First-principles data

Within TASK, RbNa2BN2 (space group I4/mmm) (on the lattice of KNa2BN2) is found to have a computed E_gap of 4.72 eV. Within MACE-MPA-0 (machine-learned potential), Zr6RhNi (space group Pm-3) is found to have a GH of 9.26 GPa, a VRH-averaged elastic modulus E of 27.02 GPa, a c11 of 147.1 GPa, a c12 of 90.67 GPa, a c44 of 3.38 GPa and a Poisson's ratio from the Hill-averaged bulk and shear moduli of 0.459. Within HSE06, CaZn2Al2 (space group Fmmm) is found to have a volume of 19.5 Å³ per atom. Within PET-OMAD-S (machine-learned potential), SrAgTeCl (space group P4/nmm) is found to have a wavenumber of the lowest-lying optical phonon at the Brillouin zone centre (negative if imaginary) of 26.74 1/cm. In3GaSbAs3 (space group Amm2) ((100) in-plane biaxial strain of +2.4%) was studied in r2SCAN, where its wavenumber of the lowest-lying optical phonon at the Brillouin zone centre (negative if imaginary) equals 45.65 1/cm. SrSiP2 (space group I-42d) was studied in HISS, where its direction-averaged hole mass mh (harmonic mean) equals 0.406 mₑ, its GH equals 29.57 GPa, its VRH-averaged elastic modulus E equals 76.70 GPa, its c11 equals 155.1 GPa, its c12 equals 55.78 GPa and its c13 equals 40.09 GPa. Al2B3P4As (space group R3m) was studied in PBEsol (remark: without LO-TO splitting), where its ω_max(Γ) equals 754 1/cm. Pt2AgGa (space group P4/mmm) was studied in PET-OMat-S (machine-learned potential), where its enthalpy of formation equals -0.39 eV/atom. Within PBEsol, KGaSnS4 (space group I-4) ((001) in-plane biaxial strain of -0.75%) is found to have a strain energy Es of 0.385 meV per atom and a half-trace of the in-plane stress tensor (compression negative) of -0.295 GPa. Ag2ZnSiO4 (space group Pc) (-1% uniaxial strain along [001]) was studied in HSE12, where its computed lowest direct band-gap energy E_dir equals 2.801 eV, its strain energy Es equals 0.340 meV per atom and its longitudinal stress in uniaxial tension (+) or compression (−) equals -0.798 GPa. HfRh2Zn (space group Fm-3m) was studied in HSE06, where its volume equals 15.1 Å³ per atom. Within DD-PBE0, Al5PSb4 (space group I-4) ((001) in-plane biaxial strain of -1.2%) is found to have a computed lowest direct band-gap energy E_dir of 1.859 eV.